Computed values

tetragonal Pt4Rh (space group I4/m, No. 87) was studied in DFT (r2SCAN), where its CIELAB lightness L* equals 90, its a* (CIELAB colour) equals 0.00, its color parameter b* equals 2 and its CIE 1976 a,b chroma equals 2.
hexagonal PdZrMg (space group P-62m, No. 189) was studied in DFT (r2SCAN), where its width of the hyperbolic region equals 0.00 eV and its mean imaginary dielectric constant ε₂ due to interband transitions at wavelengths of 800 to 2500 nm equals 42.